Calculated properties

GGA-PBEsol run on V3B4 (Immm), (010) surface, 7.5 Å film finished: WF = 4.7 eV
HSE run on Rh4NiZn, slab cut parallel to the (100) plane, roughly 13 angstroms thick, using the ordered phase's crystallographic axes finished: WF = 4.9 eV
WC run on TaNiB(001) slab (Cmcm), slab thickness = 6.1 Å finished: WF = 4.5 eV
N12 run on Ta5Mo(010) slab (Cmmm), slab thickness = 6.9 Å finished: WF = 4.6 eV
r²SCAN run on MnAl5(10-10) slab (P-62m), slab thickness = 8.1 Å finished: WF = 3.7 eV
GGA-PBEsol run on Ag5Cu2(11-20) slab (R-3m), slab thickness = 4.2 Å finished: WF = 4.4 eV
r²SCAN+SOC run on Li2UN2(11-20) slab (P-3m1), slab thickness = 5.2 Å finished: WF = 3.0 eV
vdW-DF3-opt2 run on Sr2PdGe2(010) slab (C2/m), slab thickness = 6.6 Å finished: WF = 3.6 eV
vdW-DF3-opt2 run on CoNi2Al4(100) slab (C2/m), slab thickness = 4.4 Å (remark: doubtful: the k-mesh, or the interpolation on it, may be too coarse) finished: WF = 4.4 eV
TASK run on Si2Te3, sheet finished: WF = 4.4 eV
HSE run on Sr3In4Al2 (C2/m), (010) surface, 4.9 Å film finished: WF = 2.9 eV
BEEF-vdW run on Ta5Pt (C2/m), (110) surface, 6.3 Å film finished: WF = 4.1 eV
HSEsol run on Ba2AuSe(001) slab (Pmmn), slab thickness = 9.4 Å finished: WF = 2.3 eV
GGA-PBEsol run on Mg3HfPd4 (P4/mmm), (110) surface, 4.6 Å film finished: WF = 3.9 eV
HSE12s+SOC run on NbSi(001) slab (P213), slab thickness = 5.0 Å finished: WF = 3.8 eV
rMS-RPBEl run on Ta4NiP(101) slab (P4/mcc), slab thickness = 7.6 Å finished: WF = 4.0 eV
HSE run on Y3PdAl3Si2(10-10) slab (P-62m), slab thickness = 11.8 Å finished: WF = 2.9 eV
r²SCAN run on Rh2CuAl8(010) slab (C2/m), slab thickness = 6.8 Å finished: WF = 4.4 eV
HSE run on PdAu2(11-20) slab (R-3m), slab thickness = 7.1 Å finished: WF = 5.1 eV
rev-vdW-DF2 run on Ni3GeSi2 (P21/m), (100) surface, 11.4 Å film finished: WF = 4.9 eV
HSE run on Rh4Ni3Ge(100) slab (I4/mmm), slab thickness = 7.6 Å (remark: doubtful) finished: WF = 4.7 eV
HSE run on LaIr2PdAl4 (R-3m), (10-10) surface, 3.7 Å film finished: WF = 3.7 eV
rVV10 run on IrNiSe4 (C2/m), sheet, 1 layer finished: WF = 5.4 eV
GGA-PBEsol run on Sc2Ni3Zn(10-10) slab (P63/mmc), slab thickness = 8.6 Å finished: WF = 3.5 eV
GGA-PBEsol run on Ti2VMo2 (R-3m), (0001) surface, 18.0 Å film finished: WF = 3.6 eV
r²SCAN run on ZrCuSiP (P4/nmm), (100) surface, 7.1 Å film finished: WF = 4.7 eV
GGA-PBEsol run on CoPSe (P213), (001) surface, 5.5 Å film finished: WF = 4.9 eV
vdW-DF2 run on CoSb2O3Br2, Pb substituting for Sb in a sheet, 25% Pb (remark: not the ground state; doubtful) finished: WF = 6.1 eV
HSE run on PdAuCuSn2, (11-20) film, about 9 Å thick (on the ordered crystal's own axes), with Sb for the outermost Sn (remark: doubtful) finished: WF = 4.6 eV
HSE run on PdGaAl(100) slab (I4mm), slab thickness = 10.0 Å finished: WF = 4.4 eV
r²SCAN run on MgMnPd6(100) slab (I4mm), slab thickness = 7.8 Å finished: WF = 4.6 eV
GGA-PBEsol run on BaYBi(001) slab (I4/mmm), slab thickness = 9.1 Å finished: WF = 1.9 eV